First-principles data

otherwise H-saturated Si(110), reaction B2H6(g) → BH3* + BH3(g) (dissociative adsorption) at two bonded surface atoms (bare Ge and bare Ge), in-plane supercell area 1.25 nm² by r2SCAN+rVV10 (remark: not checked against measurements) -> binding energy before reaction (negative if bound) -0.29 eV, reaction energy from separated reactants to separated products 1.08 eV, reaction energy at the most stable site found, from separated reactants to separated products 0.84 eV
clean (110) InP, reaction SiH4(g) → SiH3* + H* (dissociative adsorption; SiH3 goes to the P atom and H to the In atom) at two bonded surface atoms (bare In and bare P), A_cell = 1.47 nm² by r2SCAN+rVV10 (remark: not checked against measurements) -> initial-state adsorption energy ΔE_ads (negative if energetically favourable) -0.36 eV, E(product) − E(separated reactants) -0.74 eV
amorphous Si3N4 with 4.3 F and 4.3 NH per nm², etch step (*N)SiF3 + FNO(g) → *N(NO) + SiF4(g) (FNO breaking the last Si-N back bond; once the site has reacted with 2 HF), at the Si that starts bonded to F at 1.57, F at 1.58, F at 1.58 and N at 1.67 Å, whose 1.67 Å bond breaks, 1.16 nm² cell by HSE06-D3(BJ)//r2SCAN+rVV10 (remark: not checked against measurements; one patch of a glass that a learned potential made; one site of one small amorphous model; the surface is metastable, as it has a lower form) -> binding energy of the reactant to the surface (negative if bound) -0.29 eV
2×1 reconstruction of the clean Si(001) surface, reaction Ga(C2H5)3(g) → Ga(C2H5)2* + C2H5* (dissociative adsorption; the two halves go to facing atoms of two dimer rows) at whichever two nearby dimer atoms give the lowest path (bare Si and bare Si), in-plane supercell area 2.36 nm² by r2SCAN+rVV10 (remark: not checked against measurements) -> binding energy before reaction (negative if bound) -1.19 eV, reaction energy at the most stable site found, from separated reactants to product -3.28 eV
a-InGaZnO4 with 6.9 OH/nm², reaction O-SiH2(NHtBu)* + H2O → O-SiH2(OH)* + tBuNH2 (co-reactant's ligand exchange; following O-H* + SiH2(NHtBu)2 → O-SiH2(NHtBu)* + tBuNH2; the grafted Si is bonded to one O of the surface), in-plane supercell area 1.16 nm² by HSE06-D3(BJ)//r2SCAN+rVV10 (remark: not checked against measurements; one patch of a glass that a learned potential made) -> binding energy before reaction (negative if bound) -0.64 eV, reaction energy from separated reactants to separated products -0.24 eV, pre-desorption reaction energy, from separated reactants to adsorbed products -0.85 eV, product desorption energy 0.60 eV
amorphous SiO2 terminated with free OH groups at 1.4 per nm², etch step (*O)3Si(OH) + HCl(g) → (*O)3SiCl + H2O(g) (HCl replacing OH), initial coordination shell of the reacting Si: 4 O at 1.62, 1.64, 1.64 and 1.66 Å, scissile bond 1.62 Å, supercell area 1.45 nm² by rev-vdW-DF2//r2SCAN+rVV10 (remark: not checked against measurements; one patch of a glass that a learned potential made; one site of one small amorphous model; the surface is metastable, as it has a lower form) -> binding energy of the reactant to the surface (negative if bound) -0.37 eV
clean Ge(001)-2×1, reaction SiHCl3(g) → SiHCl2* + Cl* (dissociative adsorption; the two halves go to the two atoms of one dimer) at whichever two nearby dimer atoms give the lowest path (bare Ge and bare Ge), 2.56 nm² cell by HSE06-D3(BJ)//r2SCAN+rVV10 (remark: not checked against measurements) -> binding energy before reaction (negative if bound) -0.59 eV, E(product) − E(separated reactants) -1.84 eV
clean AlN(10-10), reaction N2H4(g) → N2H3* + H* (dissociative adsorption; N2H3 goes to the Al atom and H to the N atom) at two bonded surface atoms (bare Al and bare N), 1.23 nm² cell by HSE06-D3(BJ)//r2SCAN+rVV10 (remark: not checked against measurements) -> binding energy before reaction (negative if bound) -2.68 eV, E(product) − E(separated reactants) -3.72 eV
α-phase AlF3(11-20), ligand transfer F* + Al(CH3)3 → CH3* + AlF(CH3)2, which hands CH3 to a top Al atom (originally bonded to 5 F), 1.39 nm² slab cell by ωB97M-V//r2SCAN+rVV10 (remark: not checked against measurements) -> initial-state adsorption energy E_ads (negative values indicate binding) -1.98 eV, reaction energy from the separated reactants to the separated products -0.34 eV, energy of the adsorbed product state with respect to the separated reactants -2.15 eV, E_des of the gaseous product 1.81 eV
clean Si(001)-2×1 having a lone carbon atom in the subsurface position just under the site, reaction Si2H6(g) → Si2H5* + H* (dissociative adsorption) at the two atoms of one dimer (bare Si and bare Si), in-plane supercell area 2.36 nm² by HSE06-D3(BJ)//r2SCAN+rVV10 (remark: not checked against measurements) -> binding energy before reaction (negative if bound) -0.79 eV, E(product) − E(separated reactants) -2.71 eV
bare Mo(110), reaction N2H4 → NHNH2* + H* (dissociative adsorption), 1.12 nm² cell by rev-vdW-DF2//r2SCAN+rVV10 (remark: not checked against measurements) -> binding energy before reaction (negative if bound) -1.74 eV, E(product) − E(separated reactants) -2.99 eV
H-terminated GaN(0001), reaction GaCl(g) + H* → GaHCl* (insertion in a surface bond) at a surface Ga atom, θ_H = 0.75 ML, cell area 1.05 nm² by HSE06-D3(BJ)//r2SCAN+rVV10 (remark: not checked against measurements) -> binding energy before reaction (negative if bound) -1.99 eV, E(product) − E(separated reactants) -1.91 eV
Si0.75Ge0.25 (001) 2x1, clean, fully strained to Si, in-plane strain −1.0%, reaction SiH3CH3(g) → SiH2CH3* + H* (dissociative adsorption; SiH2CH3 goes to the Ge atom and H to the Si atom) at the two atoms of one dimer (bare Si and bare Ge), in-plane supercell area 2.36 nm² by HSE06-D3(BJ)//r2SCAN+rVV10 (remark: not checked against measurements; one random arrangement of the alloy) -> binding energy before reaction (negative if bound) -0.78 eV, E(product) − E(separated reactants) -2.08 eV
bare wurtzite ZnO(10-10), ligand transfer O* + Hacac → O-H* + acac*, which hands acac to a top Zn atom (originally bonded to 3 O), 1.34 nm² cell by rev-vdW-DF2//r2SCAN+rVV10 (remark: not checked against measurements) -> initial-state adsorption energy E_ads (negative values indicate binding) -1.24 eV, energy of the product relative to the separated reactants -1.66 eV, reaction energy (from the separated reactants to the product, in the surface's lowest form found) -2.06 eV
hydroxylated monoclinic HfO2(-111) surface with terminal and bridging OH densities of 2.3 and 2.3 nm⁻², respectively, reaction O-H* + TiCl4 → O-TiCl3* + HCl (first ligand exchange), in-plane supercell area 1.31 nm² by rev-vdW-DF2//r2SCAN+rVV10 (remark: not checked against measurements) -> binding energy before reaction (negative if bound) -1.51 eV, reaction energy from separated reactants to separated products -1.43 eV, pre-desorption reaction energy, from separated reactants to adsorbed products -1.75 eV, product desorption energy 0.32 eV
clean Si(001)-2×1, with one P atom in the nearest like top site that isn't bonded to the site, reaction PH3(g) → PH2* + H* (dissociative adsorption) at the two atoms of one dimer (bare Si and bare Si), 2.36 nm² cell by HSE06-D3(BJ)//r2SCAN+rVV10 (remark: not checked against measurements; the adsorbed state is at another site) -> binding energy before reaction (negative if bound) -1.44 eV